| compound | symmetry | system | theory | remark | result |
|---|---|---|---|---|---|
| Sn<sub>2</sub>AuSb | R-3m, rhombohedral | (10-10) face, 6.1 Å film | GGA-PBEsol | - | electron work function 4.27 eV |
| Sb<sub>7</sub>PS<sub>12</sub> | Pm, monoclinic | - | rev-vdW-DF2 | - | formation energy per atom -0.35 eV/atom |
| CuPd<sub>2</sub>Zr | - | (100)-oriented film, about 8 Å thick ({110} on the underlying tetragonal axes), with Au for the outermost Cu | HSE | - | density of states within about 0.2 eV of the Fermi energy 0.651 states/eV per atom |
| Cr<sub>16</sub>Mo<sub>3</sub>VNb<sub>4</sub> | P-43m, cubic | - | MS-PBEl | doubtful: it includes the strain energy of another functional's geometry | formation energy per atom 0.17 eV/atom |
| SrCa3Zn8 | P3m1 | neutral Zn vacancy (site 4 of 4), 36-atom cell, from the pure elements | DFT-LDA | doubtful: it includes the strain energy of another functional's geometry | E<sub>form</sub> 1.39 eV |
| MgSn4Te5 | R-3m | (11-20) surface, 8.8 Å film | vdW-DF-cx | - | ionization energy 4.77 eV |
| ScRuPb2O6 | P2_1/c | Vac_{Sc} (q = 0) defect, 40-atom cell | PBEsol+DMFT | not the ground state | max. long-lived d moment (PM state) 1.525 μB; maximum instantaneous local moment of a d shell 2.149 μB |
| CoNiInSb | P21 | (100) surface, 14.6 Å film | r2SCAN+rVV10 | - | surface energy per unit area 0.83 J/m2 |